[HSE06] B2 neptunium monotelluride(110), 10.4 Å thick: calculated band-gap energy = 0.0 eV
[HSE12] PbSnSSe (C2/m): calculated band-gap energy = 0.4 eV
[HSE06] Ti5MnIr6 (No. 10) (remark: not the ground state): calculated band-gap energy = 0.0 eV
[r2SCAN] RuCo2CuAl4 (No. 139): calculated band-gap energy = 0.0 eV
[r2SCAN] NiAg8(110) (No. 139), 6.0 Å thick: calculated band-gap energy = 0.0 eV
[HSE06+D3] zirconium(IV) molybdate (ZrMo2O8) (No. 164): calculated band-gap energy = 4.7 eV
[r2SCAN+SOC] MoRu4Al3 (No. 139): calculated band-gap energy = 0.0 eV
[vdW-DF3-opt1] Nb5Mo4Co(110) (No. 123), 4.5 Å thick: calculated band-gap energy = 0.0 eV